compound, space group, functional, result
Pt3AlO2, P-3m1, r²SCAN, enthalpy of formation -1.43 eV per atom
BiCrTi5V, P4/mmm, r²SCAN, site magnetic moment (max.) 3.62 Bohr magnetons; magnetization 0.16 T; Fermi-level spin polarization magnitude 19 %; energy gain of the FM state over the most stable alternative spin configuration 18 meV per magnetic atom